Simulation summary

Within r2SCAN meta-GGA, orthorhombic Er2EuS4 in Pnma, #62 is found to have a CBM effective mass of 0.63 mₑ.
orthorhombic Y2B3C in Pmm2, #25 was studied in r2SCAN meta-GGA, where its Bader partial charge averaged over Y sites equals 1.51 e, its Bader partial charge averaged over B sites equals -0.35 e and its Bader partial charge averaged over C sites equals -1.97 e.
Within r2SCAN meta-GGA, Zr2Nb4Ga3C3 in C2/c is found to have a Ga 4p PDOS per atom integrated over occupied states of 2.2, a gallium 4p band centre (filled states only, Fermi level at zero) of -2.91 eV, a C 2p PDOS per atom integrated over occupied states of 3.2 and a carbon 2p band centre (filled states only, Fermi level at zero) of -4.33 eV.
orthorhombic AmCrO3 in Pnma, #62 was studied in r2SCAN+U shifted to the HSE06 gap, where its static index of refraction (electronic only) equals 2.32, its electronic dielectric constant equals 5.36, its n(589 nm) equals 2.45, its long-wavelength Δn equals 0.082, its refractive-index anisotropy at 589 nm equals 0.132 and its V-number equals 8.6.
orthorhombic In3CuSc2 in Pmm2, #25 was studied in r2SCAN meta-GGA, where its bare plasma frequency ω_pl equals 3.97 eV, its root-mean-square Fermi velocity equals 4.74 ×10⁵ m/s, its ρ_0λ product equals 16.1 ×10⁻¹⁶ Ω m², its minimum plasma energy ħω_p equals 3.50 eV, its max. plasma freq. equals 4.75 eV and its product of resistivity and electron mean free path along the most favourable axis equals 11.7 ×10⁻¹⁶ Ω m².
MgFe2B6 in Immm was studied in r2SCAN meta-GGA, where its average volume per atom equals 8 Å^3/atom.
monoclinic Sn6Au2Pd in C2/m, #12 was studied in r2SCAN meta-GGA, where its average volume per atom equals 26 Å^3/atom.
orthorhombic InAu in Cmcm, #63 was studied in r2SCAN meta-GGA, where its enthalpy of formation equals -0.3 eV per atom. Measurements on InAu (phase not stated) find a formation enthalpy of -0.234 eV/atom (298.15 K).
Within r2SCAN meta-GGA, Ca3Ir(CN)3 in P63/m is found to have a bulk modulus of 73 GPa.
hexagonal PbCs6Se4 in P63mc, #186 was studied in r2SCAN+rVV10, where its d_NN(Pb–Se) equals 2.86 Å and its d_NN(Cs–Se) equals 3.53 Å.
monoclinic SnHgCu2Te2S2 in C2, #5 was studied in r2SCAN+rVV10, where its Bader partial charge averaged over Cu sites equals 0.40 e, its Bader partial charge averaged over Hg sites equals 0.33 e, its Bader partial charge averaged over Sn sites equals 1.10 e, its Bader partial charge averaged over Te sites equals -0.32 e and its Bader partial charge averaged over S sites equals -0.80 e.
Within r2SCAN meta-GGA, tetragonal Ir4YLa2Ge3 in P-4m2, #115 is found to have a N(E_F) of 0.46 per eV per atom.